| Crystal | Space group | System | Method | Remark | Result |
|---|---|---|---|---|---|
| IrCo4Pt | P-3m1 | (10-10) surface, 11.3 Å film | HSE06 hybrid DFT | - | calculated E_gap 0.0 eV |
| CaCo2SiP | I4mm | (100) surface, 5.7 Å film | r2SCAN meta-GGA | - | N(E) within ~0.2 eV of EF 0.619 states/eV per atom |
| gamma2-Mn₅Al₈ | No. 160 | point defect Fe_{Mn} (next to 6 Al and 6 Mn), 1 in every 10 substituted | r2SCAN meta-GGA | - | energy of substitution 0.0 eV |
| TiVO4 | Pmma | (100) surface, 3.8 Å film | r2SCAN meta-GGA | - | surface energy γ 0.6 J m-2 |
| LaAu3As2 | P-1 | Zr substituting for La, 1 in 4 | r2SCAN meta-GGA | doubtful: it includes the strain energy of another functional's geometry | energy of substitution 2.6 eV |
| tetragonal HfZr₂CN₂(110) surface | No. 139 | 4.6 Å thin film | r²SCAN+D3(BJ) | - | N(E) within ~0.2 eV of EF 0.441 states/eV per atom |
| hexagonal YGaO₃ | No. 185 | point defect Se_{Ga}, 1 in every 6 substituted | GW (G₀W₀@r²SCAN) | - | calculated widest band gap in the vicinity of the Fermi level 2.022 eV; calculated electronic gap between occupied and empty levels 2.022 eV |
| monoclinic Hf₄NbC₅ | No. 12 | point defect V_{Hf}⁰ (site 2 of 2), 30-atom supercell, referenced to the pure elements | PET-OMat-S (machine-learned potential) | - | E_form 7.8 eV |
| tetragonal BaAuZn₂Ge | No. 107 | point defect In_{Au}, 1 in every 5 substituted | r2SCAN meta-GGA | - | energy of substitution 0.5 eV |
| trigonal Ti₅NbC₂N₄ | No. 156 | point defect V_{C}⁰ (site 1 of 2), 48-atom simulation cell | r2SCAN meta-GGA | doubtful: the cells may differ in a second way, such as a distortion that only some of them made, so their differences needn't come from the stated change | largest displacement magnitude among host-lattice atoms 0.109 Å |
| triclinic Hf₅ZrB₃N₂ | No. 1 | - | r2SCAN meta-GGA | - | enthalpy of formation -1.1 eV per atom |
| tetragonal NaLaTiO₄(100) surface | No. 129 | 3.7 Å thin film | MACE-MPA-0 (machine-learned potential) | - | surface energy γ 0.6 J m-2 |
| orthorhombic Co₄Hf₂Si₃Ge | No. 38 | - | r2SCAN meta-GGA | - | N(E) within ~0.4 eV of EF 0.505 states/eV per atom; alloy formation enthalpy from the I4/mmm parent compounds Co₂HfSi₂ and Co₂HfGe₂ 0.808 meV atom⁻¹ |
| monoclinic Sn₃Cl₈ | No. 14 | - | BEEF-vdW | doubtful: it includes the strain energy of another functional's geometry | enthalpy of formation -1.1 eV per atom |
| hexagonal Cu₂Si | No. 189 | point defect V_{Cu}⁰ (12-fold site), silicon-rich, 27 atoms/cell | SevenNet-0 (machine-learned potential) | - | E_form 0.3 eV |
| monoclinic Ba₂N₆BrCl | No. 6 | - | LAK | - | median of the energy distribution of optical transitions 8.314 eV |
| cubic Cu₄InSb | No. 216 | point defect Sb_{Cu}⁰, 24-atom supercell, referenced to the pure elements | DFT-LDA | doubtful | E_form 1.5 eV |
| tetragonal La₂Cu₃PtGe₄ | No. 115 | point defect V_{Ge}⁰ (site 1 of 3), 30-atom simulation cell | r2SCAN meta-GGA | - | N(E) within ~0.4 eV of EF 0.431 states/eV per atom |
| tetragonal Ti₂MoAu(110) surface | No. 123 | 9.1 Å thin film | r2SCAN meta-GGA | - | surface energy γ 2.0 J m-2 |
| monoclinic BaAlNbO₅ | No. 15 | - | r2SCAN meta-GGA | doubtful | me* 1.57 m_0 |
| tetragonal MgPb₂S₂Se | No. 139 | point defect Sb_{Se}, 1 in every 5 substituted | DD-RSH-CAM | doubtful: the run may have ended in a false, metastable or unconverged electronic or spin state | calculated widest band gap in the vicinity of the Fermi level 0.964 eV; net spin magnetization integrated over the cell 0.250 μB; highest spin moment of any atom 0.084 μB |
| Fe2Ni | Cmcm | - | PET-OMat-S (machine-learned potential) | - | frequency of the lowest Γ-point optical mode (negative values denote imaginary frequencies) 150.7 cm^-1 |
| monoclinic Cd₂Zn₄S₂Te₃Se | No. 8 | - | vdW-DF-C09 | - | enthalpy of formation -0.5 eV per atom |
| sulphotsumoite (Bi₃Te₂S) | - | point defect Zn_{Bi} (next to 3 Bi), 16.7% Zn-doped | r²SCAN+D3(BJ) | - | lattice parameter a 4.220 Å; lattice parameter c 23.56 Å; doped-site bond distance d_avg, averaged over the 3 nearest neighbours 2.758 Å; volumetric strain based on volume per atom -5.932 % |
| orthorhombic Al₅N₃O₃ | No. 25 | point defect S_{O} (2-fold site), 1 in every 12 substituted | AM05 | doubtful: it includes the strain energy of another functional's geometry | energy of substitution 3.2 eV |
| SrZnGa2 | Cmcm | (001) surface, 6.7 Å film | HSE06 hybrid DFT | - | E_vac − EF 2.5 eV |
| rhombohedral InGaAl₂P₄ | No. 160 | point defect V_{Ga}⁰, 32-atom supercell, referenced to the pure elements | GGA-PBEsol | - | E_form 4.2 eV |
| Ta2W3 | - | (001) film, about 8 Å thick ({100} on the underlying cubic axes), with Mo for the outermost W | HSE12s | - | E_vac − EF 3.7 eV |
| hexagonal TaIrAl(101̄0) surface | No. 189 | 19.3 Å thin film | DFT-LDA | doubtful: it includes the strain energy of another functional's geometry | surface energy γ 3.1 J m-2 |
| tetragonal Zr₂ZnIn(100) surface | No. 139 | 8.7 Å thin film | PET-OMat-S (machine-learned potential) | - | surface energy γ 1.3 J m-2 |
| trigonal ZrRuI₆ | No. 157 | point defect Zr_{I}⁰ (site 2 of 2), 24-atom simulation cell | HSE06 hybrid DFT | - | calculated widest band gap in the vicinity of the Fermi level 1.219 eV; calculated electronic gap between occupied and empty levels 1.219 eV; net spin magnetization integrated over the cell 1 μB; highest spin moment of any atom 0.809 μB |
| tetragonal FeIr₇ | No. 139 | point defect Co_{Fe}, 1 in every 4 substituted | TM | - | N(E) within ~0.4 eV of EF 0.933 states/eV per atom; spin polarization near the Fermi level 1.61 %; net spin magnetization integrated over the cell 1.366 μB; highest spin moment of any atom 2.909 μB |